α-quartz SiO$_2$ (P3$_2$21, No. 154), Ga–Mg complex (Ga$_{Si}$–Mg$_{Si}$), charge -1, atom: O with 1 O at 1.52 Å, 1 Ga at 1.97 Å and 1 Mg at 1.98 Å, 2.0 Å from the defect by r2SCAN ΔSCF (remark: such values missed their lab check) => initial-state term of ΔE$_B$(O 1s) (defective minus perfect crystal) 0.97 eV
surface step Al(CH$_3$)$_3$Br* → Al(CH$_3$)$_2$Br* + CH$_3$* on Al-terminated ZrAl$_3$(110) with the D0₂₃ structure by harmonic transition-state theory on rev-vdW-DF2 (remark: this method missed its lab check on barriers; further bonds break past the saddle) => log10 k$_{fwd}$ (s⁻¹) at 200 °C 8.3, log10 k$_{fwd}$ (s⁻¹) at 300 °C 9.0, log10 k$_{fwd}$ (s⁻¹) at 400 °C 9.4, log10 of the reverse rate constant in s⁻¹ at 300 °C, per site at unit coverages 4.5
bare TiN(100) surface, Cl atom (in Cl3Si; bonded to Si; one of 2 alike) of the adsorbed product of the step Si2Cl6 → SiCl3* + SiCl3* (SiCl3 = trichlorosilyl), coverage 0.86 per nm² by RPBE ΔSCF on r2SCAN+rVV10 geometries (remark: its lab check passed, but had no case like this; the product may have lower forms; a charge-transfer final state, so the main line may lie higher) => Cl 2p3/2 binding energy (referenced to the Fermi level, calibrated to one measured line) 199.82 eV
amorphous In-Ga-Zn-O (In:Ga:Zn = 1:3:6), Zn atom (bonded to 5 O; 3.71 Å from the defect) at an O vacancy with one H 2.9 Å away (charge -1; as H on metal; the missing O was bonded to 1 Ga and 2 Zn; the metals nearest to the vacant site are Ga at 1.5 Å, Zn at 1.7 Å, Zn at 1.8 Å, Zn at 2.7 Å and Ga at 3.3 Å) by LAK on r2SCAN geometries (remark: such values missed their lab check; a learned potential made the glass; metals trap two of the electrons, and in HSE06 such forms are almost never as stable as charge +1) => nuclear quadrupole coupling constant C_Q of ⁶⁷Zn -6.3 MHz
C-type Sc2O3, Na at the Sc position, lattice site of multiplicity 8 and Wyckoff letter a, bonded to 6 O, bond lengths averaging 2.12 Å by hybrid DFT (HSE06) => minimum Na–O interatomic distance in charge state -2 2.31 Å, sodium displacement from the lattice site in the -2 charge state 0.01 Å
amorphous Ga-Zn-O with Ga:Zn = 2:1, H atom (neighbours Ga at 1.86 Å (which has 4 O); nearest O at 2.43 and 2.44 Å; H at 0.922 Å) at an O vacancy holding two H (charge +1; as H2; the missing O was bonded to 2 Ga and 2 Zn; nearest metals Ga at 2.2 Å, Ga at 2.3 Å, Zn at 2.3 Å, Zn at 2.4 Å and Zn at 3.4 Å) by HSE06 on r2SCAN geometries (remark: not checked against measurements; a learned potential made the glass; this form is never the stable one in HSE06) => ¹H Fermi contact hyperfine coupling 245 MHz, ¹H hyperfine coupling tensor principal component (smallest in magnitude) 229 MHz, principal hyperfine parameter A$_{ii}$ of ¹H (second largest in magnitude) 230 MHz, principal ¹H hyperfine coupling constant of greatest magnitude 276 MHz
InF$_3$ (01$\bar{1}$2) surface, ligand transfer F* + BBr3 → Br* + BFBr2, which hands Br to a top In atom (originally bonded to 6 F), 1.17 nm² cell by RPBE//r2SCAN+rVV10 (remark: r2SCAN+rVV10 missed its lab check on barriers; a more strongly bound state lies off this path; includes a rearrangement after desorption; no saddle was found) => overall barrier including desorption (largest rise from any state to a later one) 0.25 eV
baddeleyite (ZrO$_2$), As substitutional on O (As$_{O}$), on the O site with 4 Zr neighbours at a mean 2.21 Å, net spin 0 μB at charge +5 and 1 μB at charge +4, in a metastable form at charge +5 by DFT (r2SCAN) (remark: it has rearranged away from the named sites; one charge is never the lowest (negative U); an unsure charge correction; the host also self-traps holes; such energies were too low in their lab check) => vertical optical ionization energy, hole to the valence band, initial charge state +5 3.43 eV
CuAl (C2/m), Cl at a vacancy of Cu near Cu on Al's site, replacing one 2d Al atom, cell with β = 125° by RPBE + defect scattering theory (remark: not checked against measurements) => Tr(Δρ$_0$)/(3c) (c → 0) 25.5 μΩ cm per at.%
perovskite BaTiO$_3$ with 3 Ba replaced by La and 3 Ti by Al in a supercell of 8 formula units, one quasi-random cell, stress-free, space group Cm, pseudocubic axes a ≤ b ≤ c by DFT (PBEsol) (remark: the same calculation in PBEsol on the r2SCAN+rVV10 structure missed its lab check) => ion-clamped dielectric constant in the a direction 5.71, electronic dielectric constant ε$_∞$ along b 5.79, electronic (ion-clamped) permittivity along c 5.79
the reaction HCHO* → CH2* + O* on Rh(111) precovered with 3.0 PF3 per nm², 1.01 nm² cell by r2SCAN+rVV10//rev-vdW-DF2 (remark: the same calculation in rev-vdW-DF2 missed its lab check on clean surfaces' barriers; any barrier to entering the layer is left out; the slab's lower magnetic state isn't used) => transition-state level on the energy profile, with the gas-phase reactant as zero -0.30 eV
HfZrO$_4$ (Pc, No. 7), Al–W complex (Al$_{Hf}$–W$_{Hf}$), polar orthorhombic phase, Hf and Zr in alternate (001) planes, charge 0, spin 1/2, about C1 symmetry, nucleus: Hf with 7 O at 2.03 to 2.26 Å, 3.79 Å from the atom with the most spin by PBEsol on HSE06 geometries (remark: hardly checked against measurements for such a metal; the isotropic part lacks core polarization) => Hf-177 isotropic HFCC 3.91 MHz, dipolar ¹⁷⁷Hf hyperfine coupling constant T (A∥ = a$_{iso}$ + 2T) 0.42 MHz